Within r2SCAN, tetragonal C2Co3Cu3Mg2 (#115) (at 2.5 GPa) is found to have a relative volume change of -1.366 %.